Calculated properties

G0W0@r2SCAN (with r2SCAN's spin-orbit coupling added) predicts that Ca$_2$Cl$_2$HgO$_2$ (space group C2/m) has a calculated direct QP gap (G₀W₀+SOC) of 6.14 eV and a calculated energy of the minimum direct gap above E$_g$ in G₀W₀ with SO coupling of 0.27 eV.
G0W0@r2SCAN (with r2SCAN's spin-orbit coupling added) predicts that anti-Ruddlesden–Popper Ba4As2O (space group I4/mmm) has a calculated direct QP gap (G₀W₀+SOC) of 1.54 eV and a calculated energy of the minimum direct gap above E$_g$ in G₀W₀ with SO coupling of 0.00 eV.
G0W0@r2SCAN (with r2SCAN's spin-orbit coupling added) predicts that Cs$_2$O$_3$Sn$_2$ (space group Pm$\bar{3}$m) has a calculated direct QP gap (G₀W₀+SOC) of 3.33 eV and a calculated energy of the minimum direct gap above E$_g$ in G₀W₀ with SO coupling of 0.00 eV.
G0W0@r2SCAN (with r2SCAN's spin-orbit coupling added) predicts that Br$_3$H$_8$I$_5$Sr$_8$ (space group P4mm) has a calculated direct QP gap (G₀W₀+SOC) of 5.51 eV and a calculated energy of the minimum direct gap above E$_g$ in G₀W₀ with SO coupling of 0.11 eV.
G0W0@r2SCAN (with r2SCAN's spin-orbit coupling added) predicts that BrCl$_4$InTl$_4$ (space group R$\bar{3}$m) has a calculated direct QP gap (G₀W₀+SOC) of 2.94 eV and a calculated energy of the minimum direct gap above E$_g$ in G₀W₀ with SO coupling of 0.18 eV.
G0W0@r2SCAN (without spin-orbit coupling, for such light atoms) gives calcium metavanadate (CaV$_2$O$_6$) (space group C2/m) a calculated direct QP gap (G₀W₀+SOC) of 5.04 eV and a calculated energy of the minimum direct gap above E$_g$ in G₀W₀ with SO coupling of 0.03 eV.
G0W0@r2SCAN (with r2SCAN's spin-orbit coupling added) gives potassium bismuth disulfide (KBiS$_2$) (space group R$\bar{3}$m) a calculated direct QP gap (G₀W₀+SOC) of 2.05 eV and a calculated energy of the minimum direct gap above E$_g$ in G₀W₀ with SO coupling of 0.34 eV.
G0W0@r2SCAN (with r2SCAN's spin-orbit coupling added) predicts that HfPbSe$_4$Tl$_2$ (space group C2/c) has a calculated direct QP gap (G₀W₀+SOC) of 2.10 eV and a calculated energy of the minimum direct gap above E$_g$ in G₀W₀ with SO coupling of 1.04 eV.
G0W0@r2SCAN (with r2SCAN's spin-orbit coupling added) predicts that fresnoite-type barium titanium germanate (space group P4bm) has a calculated direct QP gap (G₀W₀+SOC) of 6.39 eV and a calculated energy of the minimum direct gap above E$_g$ in G₀W₀ with SO coupling of 0.10 eV.
G0W0@r2SCAN (with r2SCAN's spin-orbit coupling added) gives Ge$_5$H$_2$I$_2$ (space group P$\bar{3}$m1) a calculated direct QP gap (G₀W₀+SOC) of 1.29 eV and a calculated energy of the minimum direct gap above E$_g$ in G₀W₀ with SO coupling of 0.00 eV.
G0W0@r2SCAN (with r2SCAN's spin-orbit coupling added) predicts that Rb2MgSiSe4 (space group C2) has a calculated direct QP gap (G₀W₀+SOC) of 4.46 eV and a calculated energy of the minimum direct gap above E$_g$ in G₀W₀ with SO coupling of 0.04 eV.
G0W0@r2SCAN (with r2SCAN's spin-orbit coupling added) gives AgGaI$_4$ (space group I$\bar{4}$) a calculated direct QP gap (G₀W₀+SOC) of 3.75 eV and a calculated energy of the minimum direct gap above E$_g$ in G₀W₀ with SO coupling of 0.00 eV.
G0W0@r2SCAN (with r2SCAN's spin-orbit coupling added) gives F$_6$Hg$_2$Si (space group R3m) a calculated direct QP gap (G₀W₀+SOC) of 4.66 eV and a calculated energy of the minimum direct gap above E$_g$ in G₀W₀ with SO coupling of 0.36 eV.
G0W0@r2SCAN (with r2SCAN's spin-orbit coupling added) gives potassium diiodoaurate(I) (KAuI$_2$) (space group C2/m) a calculated direct QP gap (G₀W₀+SOC) of 4.88 eV and a calculated energy of the minimum direct gap above E$_g$ in G₀W₀ with SO coupling of 0.36 eV.
G0W0@r2SCAN (with r2SCAN's spin-orbit coupling added) predicts that Al$_2$O$_7$Pb$_4$ (space group P$\bar{3}$m1) has a calculated direct QP gap (G₀W₀+SOC) of 3.96 eV and a calculated energy of the minimum direct gap above E$_g$ in G₀W₀ with SO coupling of 0.26 eV.
G0W0@r2SCAN (with r2SCAN's spin-orbit coupling added) gives Na2Li2SrP2 (space group R-3m) a calculated direct QP gap (G₀W₀+SOC) of 2.39 eV and a calculated energy of the minimum direct gap above E$_g$ in G₀W₀ with SO coupling of 0.14 eV.
G0W0@r2SCAN (with r2SCAN's spin-orbit coupling added) predicts that InKO$_2$ (space group R$\bar{3}$m) has a calculated direct QP gap (G₀W₀+SOC) of 4.45 eV and a calculated energy of the minimum direct gap above E$_g$ in G₀W₀ with SO coupling of 0.13 eV.
G0W0@r2SCAN (with r2SCAN's spin-orbit coupling added) predicts that BrGaI$_3$Na (space group P2$_1$/c) has a calculated direct QP gap (G₀W₀+SOC) of 4.68 eV and a calculated energy of the minimum direct gap above E$_g$ in G₀W₀ with SO coupling of 0.00 eV.
G0W0@r2SCAN (with r2SCAN's spin-orbit coupling added) gives trilithium arsenide (Li$_3$As) (space group P6$_3$/mmc) a calculated direct QP gap (G₀W₀+SOC) of 2.92 eV and a calculated energy of the minimum direct gap above E$_g$ in G₀W₀ with SO coupling of 1.24 eV.
G0W0@r2SCAN (with r2SCAN's spin-orbit coupling added) predicts that PtSSn (space group P2$_1$3) has a calculated direct QP gap (G₀W₀+SOC) of 1.42 eV and a calculated energy of the minimum direct gap above E$_g$ in G₀W₀ with SO coupling of 0.29 eV.
G0W0@r2SCAN (with r2SCAN's spin-orbit coupling added) gives bismuth oxide fluoride (BiOF) (space group Pnma) a calculated direct QP gap (G₀W₀+SOC) of 4.54 eV and a calculated energy of the minimum direct gap above E$_g$ in G₀W₀ with SO coupling of 0.05 eV.
G0W0@r2SCAN (with r2SCAN's spin-orbit coupling added) predicts that IO$_4$Sb$_2$Y (space group P4/mmm) has a calculated direct QP gap (G₀W₀+SOC) of 2.14 eV and a calculated energy of the minimum direct gap above E$_g$ in G₀W₀ with SO coupling of 0.43 eV.
G0W0@r2SCAN (with r2SCAN's spin-orbit coupling added) gives Cl$_8$I$_3$Sb (space group P$\bar{1}$) a calculated direct QP gap (G₀W₀+SOC) of 3.06 eV and a calculated energy of the minimum direct gap above E$_g$ in G₀W₀ with SO coupling of 0.02 eV.
G0W0@r2SCAN (with r2SCAN's spin-orbit coupling added) gives KSnF3 (space group R3c) a calculated direct QP gap (G₀W₀+SOC) of 7.24 eV and a calculated energy of the minimum direct gap above E$_g$ in G₀W₀ with SO coupling of 0.21 eV.
G0W0@r2SCAN (with r2SCAN's spin-orbit coupling added) predicts that BInMg$_2$O$_5$ ludwigite has a calculated direct QP gap (G₀W₀+SOC) of 6.16 eV and a calculated energy of the minimum direct gap above E$_g$ in G₀W₀ with SO coupling of 0.00 eV.
G0W0@r2SCAN (with r2SCAN's spin-orbit coupling added) predicts that CsAsF4 (space group Cc) has a calculated direct QP gap (G₀W₀+SOC) of 8.00 eV and a calculated energy of the minimum direct gap above E$_g$ in G₀W₀ with SO coupling of 0.00 eV.
G0W0@r2SCAN (with r2SCAN's spin-orbit coupling added) predicts that CsO$_{12}$Te$_4$Tl$_7$ (space group P1) has a calculated direct QP gap (G₀W₀+SOC) of 3.89 eV and a calculated energy of the minimum direct gap above E$_g$ in G₀W₀ with SO coupling of 0.02 eV.
G0W0@r2SCAN (with r2SCAN's spin-orbit coupling added) gives LiS$_2$Sb (space group R$\bar{3}$) a calculated direct QP gap (G₀W₀+SOC) of 2.69 eV and a calculated energy of the minimum direct gap above E$_g$ in G₀W₀ with SO coupling of 0.39 eV.
G0W0@r2SCAN predicts that Ca$_4$Li$_2$O$_9$Si$_2$ (space group I$\bar{4}$2m) has a calculated direct QP gap (G₀W₀+SOC) of 6.43 eV and a calculated energy of the minimum direct gap above E$_g$ in G₀W₀ with SO coupling of 0.00 eV.
G0W0@r2SCAN gives LiNa$_7$O$_4$ (space group R3m) a calculated direct QP gap (G₀W₀+SOC) of 4.66 eV and a calculated energy of the minimum direct gap above E$_g$ in G₀W₀ with SO coupling of 0.00 eV.
G0W0@r2SCAN gives NaLiV2O6 (space group R3) a calculated direct QP gap (G₀W₀+SOC) of 4.24 eV and a calculated energy of the minimum direct gap above E$_g$ in G₀W₀ with SO coupling of 0.27 eV.
G0W0@r2SCAN (with r2SCAN's spin-orbit coupling added) gives monoclinic arsenic(III) telluride a calculated direct QP gap (G₀W₀+SOC) of 0.70 eV and a calculated energy of the minimum direct gap above E$_g$ in G₀W₀ with SO coupling of 0.03 eV.